Computed values

[rev-vdW-DF2] the reaction Al(C2H5)3I* → Al(C2H5)2I* + C2H5* on Al-terminated γ-TiAl(110): d_TS(Al-C), breaking bond = 3.64 Å, ν‡ (magnitude of the imaginary frequency, fixed slab) = 27 cm-1, net QTAIM charge on the adsorbate in the transition state = -0.79 e, change in forward activation energy on including zero-point energy = 0.00 eV
[rev-vdW-DF2] reaction Al(C2H5)2(acac)* → Al(C2H5)(acac)* + C2H5* on Al-terminated θ-CuAl2(001), acac: acetylacetonate: d_TS(Al-C), breaking bond = 2.26 Å, ν‡ (magnitude of the imaginary frequency, fixed slab) = 47 cm-1, net QTAIM charge on the adsorbate in the transition state = -1.78 e, change in forward activation energy on including zero-point energy = -0.02 eV
[rev-vdW-DF2] the reaction Al(C2H5)(acac)* → Al(acac)* + C2H5* on Al/Ir-terminated IrAl(110), acac: acetylacetonate: d_TS(Al-C), breaking bond = 2.77 Å, ν‡ (magnitude of the imaginary frequency, fixed slab) = 43 cm-1, net QTAIM charge on the adsorbate in the transition state = 1.01 e, change in forward activation energy on including zero-point energy = 0.02 eV
[rev-vdW-DF2] the reaction Al(CH2CHCH2)(CH3)2* → Al(CH2CHCH2)(CH3)* + CH3* on Al/Ni-terminated NiAl(110): d_TS(Al-C), breaking bond = 2.89 Å, ν‡ (magnitude of the imaginary frequency, fixed slab) = 70 cm-1, net QTAIM charge on the adsorbate in the transition state = -0.14 e, change in forward activation energy on including zero-point energy = -0.03 eV
[rev-vdW-DF2] Al(C2H5)(ads) → Al(ads) + C2H5(ads) on Al3Sc(111) with mixed Al/Sc termination: d_TS(Al-C), breaking bond = 2.93 Å, ν‡ (magnitude of the imaginary frequency, fixed slab) = 74 cm-1, net QTAIM charge on the adsorbate in the transition state = -0.35 e, change in forward activation energy on including zero-point energy = -0.09 eV
[rev-vdW-DF2] Al–ligand bond cleavage on Al-terminated Al3Ti(110) (Al(CH3CH(CH2)CH3)F* → AlF* + CH3CH(CH2)CH3*): d_TS(Al-C), breaking bond = 2.56 Å, ν‡ (magnitude of the imaginary frequency, fixed slab) = 23 cm-1, net QTAIM charge on the adsorbate in the transition state = -0.82 e, change in forward activation energy on including zero-point energy = -0.01 eV
[rev-vdW-DF2] Al(CH3)(ads) → Al(ads) + CH3(ads) on RhAl(110) with mixed Al/Rh termination: d_TS(Al-C), breaking bond = 2.71 Å, ν‡ (magnitude of the imaginary frequency, fixed slab) = 159 cm-1, net QTAIM charge on the adsorbate in the transition state = 0.40 e, change in forward activation energy on including zero-point energy = -0.05 eV